Calculated properties

We ran SevenNet-l3i5 (machine-learned potential) on orthorhombic RuIr5 [Cmmm] (+2% biaxial strain in the (001) plane) and found that its volume is 14.6 Å³/atom.
When hexagonal BaPd2Al3 [P6/mmm] (on the lattice of BaCu2Al3) is calculated with LDA, the density of states within about 0.2 eV of the Fermi level is 0.685 states/eV per atom.